Computed values

a shorted capacitor of tetragonal (P4mm) BaTiO3 (001) between SrO-ended SrRuO3(001) electrodes, 17 cation planes thick, ending in TiO2, at -0.6% biaxial strain, cubic perovskite SrRuO3 strained to fit the film, abrupt single-domain model by TASK on r²SCAN+rVV10 geometries (remark: the same calculation in HSE06 missed its lab check; sensitive to spin) -> conduction-band offset from the electrode Fermi level (P away from the interface) 1.41 eV, n-type Schottky barrier with polarisation pointing towards the interface 0.42 eV, depth of the valence-band maximum below the electrode Fermi level (P away from the interface) 1.21 eV, hole Schottky barrier height with polarization pointing toward the interface 2.20 eV
a shorted capacitor of wurtzite Al0.67Sc0.33N (0001) between Pd(111) electrodes, 8 cation planes thick, ordered alloy with zigzag chains of the rarer cation, fcc Pd strained to fit the film, abrupt single-domain model by PBEsol in Quantum ESPRESSO on r²SCAN+rVV10 geometries (remark: the same calculation in HSE06 missed its lab check) -> conduction-band offset from the electrode Fermi level (P away from the interface) 1.72 eV, n-type Schottky barrier with polarisation pointing towards the interface 1.48 eV, depth of the valence-band maximum below the electrode Fermi level (P away from the interface) 1.03 eV, hole Schottky barrier height with polarization pointing toward the interface 1.27 eV